Computed values

PET-OMat-S (machine-learned potential) gives AsB3P2(11-20) surface (P3m1) (8.1-Å-thick slab) a surface energy of 1.67 J/m2.
HSE06 hybrid DFT predicts that the (100) surface of Fe5B2 (Cmmm) (7.2 Å film) (remark: doubtful: it includes the strain energy of another functional's geometry) has a surface energy of 2.68 J/m2.
PET-OMat-S (machine-learned potential) predicts that CuGeZr(001) surface (P4/nmm) (6.7-Å-thick slab) has a surface energy of 1.49 J/m2.
WC predicts that the (100) surface of W5Ag (Cmmm) (9.1 Å film) (remark: doubtful: it includes the strain energy of another functional's geometry) has a surface energy of 2.94 J/m2.
N12 gives TaW2(001) surface (C2/m) (6.1-Å-thick slab) (remark: doubtful: it includes the strain energy of another functional's geometry) a surface energy of 3.76 J/m2.
PET-MAD-S 1.6 (machine-learned potential) gives Cu2PdTi2(110) surface (P4/nmm) (6.7-Å-thick slab) a surface energy of 1.89 J/m2.
r2SCAN meta-GGA predicts that CuNiRu2(110) surface (P4/mmm) (7.2-Å-thick slab) has a surface energy of 2.67 J/m2.
r2SCAN meta-GGA gives the (110) surface of ScHfRuCo (F-43m) (8.9 Å film) a surface energy of 2.25 J/m2.
r2SCAN+SOC predicts that InPt2Sc(110) surface (Fm-3m) (11.5-Å-thick slab) (remark: doubtful: it includes the strain energy of another functional's geometry) has a surface energy of 1.17 J/m2.
r2SCAN meta-GGA gives CuFe2Ni3(110) surface (P4/mmm) (5.3-Å-thick slab) a surface energy of 2.38 J/m2.
SG4 gives BaInP(100) surface (Pnma) (3.8-Å-thick slab) (remark: doubtful: it includes the strain energy of another functional's geometry) a surface energy of 0.57 J/m2.
MACE-MPA-0 (machine-learned potential) predicts that double perovskite Ba2INaO6(110) surface (5.9-Å-thick slab) has a surface energy of 0.87 J/m2.